a (11-20)-oriented Cd2Hg2SSe3 surface [No. 156] (t_film = 4.3 Å) was studied in PBEsol, where its ionization potential equals 5.70 eV.
a (010)-oriented Pb5SSe2Te2 surface [No. 12] (t_film = 4.4 Å) was studied in optPBE-vdW, where its ionization potential equals 4.84 eV.
Within HSE06, a (010)-oriented Ag4SiSe4 surface [No. 8] (t_film = 8.8 Å) is found to have an ionization potential of 5.98 eV.
Within HSE06, a (100)-oriented Mg2Cd3Te5 surface [No. 5] (t_film = 10.2 Å) is found to have an ionization potential of 5.73 eV.
a (100)-oriented Ga3Al2P3Sb2 surface [No. 44] (t_film = 6.1 Å) was studied in HISS, where its ionization potential equals 5.82 eV.
a (11-20)-oriented ZrMo2SiC4 surface [No. 156] (t_film = 3.4 Å) was studied in HISS+SOC, where its ionization potential equals 3.69 eV.
Within r2SCAN, a (010)-oriented Al2BAs3 surface [No. 44] (t_film = 11.4 Å) is found to have an ionization potential of 4.83 eV.
The (110) surface of MgCdSSe [Pmn21] (10.8 Å film) was studied in rev-vdW-DF2, where its ionization potential equals 6.18 eV.
Within r2SCAN, a sheet of MoSSe is found to have an ionization potential of 5.83 eV.
a (100)-oriented Cd2ZnS2Te surface [No. 44] (t_film = 8.3 Å) was studied in r²SCAN+D4, where its ionization potential equals 5.74 eV.
a (11-20)-oriented Sn2Ge3Se2Te3 surface [No. 160] (t_film = 4.2 Å) was studied in PBEsol, where its ionization potential equals 4.65 eV.
Within PBEsol, the (010) surface of ScNbCo2Sb2 [Pmn21] (8.4 Å film) is found to have an ionization potential of 4.38 eV.
Within HSE06, a (10-10)-oriented CsVI3 surface [No. 194] (t_film = 6.9 Å) (remark: not the ground state) is found to have an ionization potential of 5.06 eV.
a (110)-oriented cubic potassium hexafluorogermanate surface (t_film = 8.7 Å) was studied in r²SCAN+D3(BJ), where its ionization potential equals 9.06 eV.
Within HSE06, a sheet of ZrBrCl is found to have an ionization potential of 4.79 eV.
Within r²SCAN+D4, a (0001)-oriented hexagonal lanthanum bromide surface [No. 176] (t_film = 11.1 Å) is found to have an ionization potential of 6.79 eV.